Simulation summary

[r²SCAN] trigonal yttrium oxyfluoride, Se atom occupying a F lattice site (Se_F): closest selenium–yttrium distance, charge state -1 = 2.58 Å, displacement of Se from the lattice site in charge state -1 = 0.14 Å